Simulation summary

According to HSE06, the (100) surface of LaAu2GaSi (P4/nmm) (4.3 Å film) (remark: doubtful) has a WF of 3.92 eV. According to rev-vdW-DF2, orthorhombic Co3Ni2RuTa2 (Cmmm, orthorhombic) has an electronic density of states near the Fermi level (within about 0.4 eV) of 0.829 states/eV per atom, a spin polarisation near the Fermi level of -26.78 % and a largest single-site spin moment (m_max) of 0.678 μ_B. According to r2SCAN, a H_O center (site 3 of 4) in Ruddlesden–Popper Ca3Mn2O7 (Cmc21, orthorhombic) (on 1 of 28 sublattice sites) (remark: not the ground state) has a lattice parameter a of 19.26 angstrom, a b lattice parameter of 5.255 angstrom, a c of 5.255 angstrom, a mean dopant–neighbour distance over the 2 closest atoms of 1.835 angstrom and a relative change in volume per atom of 0.129 %. At the r2SCAN level, a neutral Cr vacancy in CrCo2Zn2 (I4/mmm) (25-atom cell) shows a mean outward relaxation of the nearest neighbours around the defect of -0.099 angstrom and a largest displacement magnitude among host-lattice atoms of 0.111 angstrom. Experimentally, O3TiY (Pnma) has an ordered moment of 0.77 μB (powder, for Ti, low temperature, neutron diffraction). At the GAM level, GdFeO3-type O3TiY shows a largest single-site spin moment (m_max) of 0.855 μ_B. According to MACE-MPA-0 (machine-learned potential), monoclinic AgInSn (P2/m, monoclinic) has an E_f of 0.00 eV per atom. According to PBEsol, a (100)-oriented tetragonal NiRu4V3 surface (I4/mmm, tetragonal) (6.3 Å thick film) has a calculated VBM–CBM gap of 0.00 eV. According to r2SCAN, trigonal SSe2Te3Zn6 (P3m1, trigonal) has an E_f of -0.68 eV per atom. At the PBEsol level, cubic PdPtTa6 (Pm-3, cubic) shows a volume per atom of 16.9 Å3/atom. According to r2SCAN, a (10-10)-oriented rhombohedral BiLa2S surface (R-3m, rhombohedral) (7.6 Å thick film) has a surface formation energy of 1.00 J m⁻². At the HSE06 level, a (10-10)-oriented trigonal AgPt8 surface (P-31m, trigonal) (8.3 Å thick film) shows an electronic density of states near the Fermi level (within about 0.2 eV) of 1.004 states/eV per atom. According to TM, the (010) surface of SrBiO2Cl (P21/m) (4.2 Å film) has an EA of 2.61 eV. According to r2SCAN+SOC, orthorhombic Ca5Ga2In (Fmmm, orthorhombic) has an electronic density of states near the Fermi level (within about 0.4 eV) of 0.713 states/eV per atom. At the PBEsol level, a K_i^0 center in rhombohedral BiCl6InK2 (R3, rhombohedral) (30-atom simulation cell) shows a net spin magnetization integrated over the cell of 1 μ_B and a largest single-site spin moment (m_max) of 0.340 μ_B. According to r2SCAN, a neutral Se vacancy (site 3 of 5) in Zn8SSe7 (Cm) (32-atom cell, from the pure elements) has a formation energy E_f of 3.94 eV. At the HSE06 level, a (010)-oriented monoclinic FFrO2Se surface (P21/m, monoclinic) (13.2 Å thick film) shows an ionization energy of 7.36 eV. At the HISS level, IrNi2 (I4/mmm) shows an electronic density of states near the Fermi level (within about 0.4 eV) of 0.737 states/eV per atom. According to r2SCAN, Sn substituting for W in WAs2 (C2/m) (16.7% Sn) has an electronic density of states near the Fermi level (within about 0.4 eV) of 0.441 states/eV per atom. According to SG4, Ti2SiGe3 (Pm) (remark: doubtful: the average over energy may be far from the value at the Fermi level itself, and can even change the other way) has an electronic density of states near the Fermi level (within about 0.4 eV) of 0.341 states/eV per atom. According to PBEsol, the (110) surface of CrIrGa2 (Fm-3m) (10.7 Å film) has a magnetic moment of 0.80 Bohr magnetons per atom. According to r2SCAN+D3(BJ), tetragonal In4Sc4Y5 (I4/m, tetragonal) has an electronic density of states near the Fermi level (within about 0.4 eV) of 0.973 states/eV per atom. According to SevenNet-l3i5 (machine-learned potential), Sr3Mg3Sn2O (P1) has an isotropic shear modulus μ (Hill approximation) of 13.88 GPa, an isotropic Young's modulus in the Voigt–Reuss–Hill (VRH) scheme of 35.17 GPa, a maximum zone-centre phonon frequency ω_max of the modelled cell of 564.3 cm-1, a Sr6Sn2O–Mg6Sn2O mixing energy (P-3m1 endmembers as reference) of -46.47 meV per atom, a ν (Hill average) of 0.267 and a polycrystalline longitudinal elastic wave velocity v_l of 3.299 km s⁻¹. According to PBEsol, a (110)-oriented tetragonal InMg5Rh4 surface (P4/mmm, tetragonal) (8.8 Å thick film) has a calculated VBM–CBM gap of 0.00 eV. According to N12, tetragonal Ba4ClSbTe2 (I4/mmm, tetragonal) (remark: doubtful) has a ⟨ε_∞⟩ of 6.680 and a directionally averaged long-wavelength refractive index of 2.585. According to WC, In4Ga4SiP5Sb2 (Cm) (close pair) (remark: doubtful: it includes the strain energy of another functional's geometry) has a binding energy E_b of the defect pair (negative for attraction) of -0.413 eV. At the HSE12 level, triclinic Al3As5Ga3P (P1, triclinic) shows a calculated max. energy gap near E_F of 2.263 eV and a calculated HOMO-LUMO gap of 2.263 eV. According to r2SCAN+D3(BJ)-ATM, a V_Y^0 center in L12 Pd3Y (32-atom simulation cell) has an electronic density of states near the Fermi level (within about 0.4 eV) of 0.686 states/eV per atom. According to r2SCAN, trigonal Al2C2La (P-3m1, trigonal) has a lattice parameter a of 3.498 angstrom and a c of 6.597 angstrom. According to HSE06, Ti3TaMn2 (P4/mmm) (remark: doubtful: it includes the strain energy of another functional's geometry) has an E_f of 0.33 eV per atom. At the PET-OMat-S+D3(BJ) (machine-learned potential) level, tetragonal AgInSe4Si (I-4, tetragonal) shows an isotropic shear modulus μ (Hill approximation) of 19.49 GPa, an isotropic Young's modulus in the Voigt–Reuss–Hill (VRH) scheme of 49.62 GPa, a C11 of 52.37 GPa, a C12 of 30.23 GPa, a C13 of 28.20 GPa and a C33 of 49.86 GPa. At the HSE06 level, a Mg_Ni center in Ni2O4Si spinel (on 1 of 8 sublattice sites) shows a substitutional energy of -2.81 eV. At the PBEsol level, tetragonal Cu2GeMgTe4 (I-42m, tetragonal) shows an E_f of -0.23 eV per atom.